Calculated properties

HSE06+D3 run on indium(I) bromide (P2_13) finished: net spin moment = 0.0 μB/atom
r²SCAN run on CdZn(SCN)4 (I-4) finished: net spin moment = 0.0 μB/atom
r²SCAN run on Cs3LuGe3O9 (Cmcm) finished: volume per atom = 19 Å³ per atom
r2SCAN+rVV10 run on PdPt2S6 (P-3m1) finished: volume per atom = 19 Å³ per atom
r²SCAN run on LiBH4 (P212121) finished: ρ = 0.72 g/cm3, energy relative to competing phases = 13 meV/atom, crystal binding energy relative to isolated atoms = 3.21 eV atom⁻¹ [lab value: LiBH4 (Pnma): density 0.68 g/cm³]
r²SCAN run on Li2MnInO4 (P4/mmm) finished: ρ = 5.40 g/cm3, energy relative to competing phases = 106 meV/atom, crystal binding energy relative to isolated atoms = 4.49 eV atom⁻¹, electronic density of states at the Fermi level N(E_F) = 0.07 per eV per atom
r²SCAN run on ZrBeB (Pmmm) finished: E_f = -0.6 eV atom⁻¹
r²SCAN run on Li2ZnMo2N4 (R-3m) finished: theoretical band gap = 0.0 eV